Task: estimate the r2SCAN molecular dynamics result for the recoil ejection of CuCl from the surface of (110) surface of copper, initially bare, with 8.4 chlorine atoms added per square nanometer (single trajectory, E_recoil = 5.587 eV, whole-group kick of CuCl (shared ligands counted) outward along the normal, 7 Cu-Cu + 1 Cu-Cl + 2 Cl-Cu anchoring bonds, Cu depth 1.82 Å below the highest atom, 0.72 nm² cell at 0 K).
Answer: maximum slab-atom displacement d_max as the CuCl clears the surface 0.94 angstrom

Task: estimate the r2SCAN molecular dynamics result for the recoil ejection of SiBr from the surface of Br-terminated Si(100)-(2×1) (one Br per dimer atom) (one run with SiBr recoiling as a unit at an initial 17.36 eV along the outward normal, bound to the surface by 3 Si–Si bonds, its Si starting 2.10 Å below the uppermost atom, 1.18 nm² supercell at 0 K).
Answer: maximum slab-atom displacement d_max as the SiBr clears the surface 0.50 angstrom